Calculated properties

Formula  Space group  Method  E_above_hull [meV/atom]  Crystal binding energy relative to isolated atoms [eV/atom]  ρ [g/cm³]
Rb2(PF6)Cl  C2/m  r²SCAN  24  3.99  3.11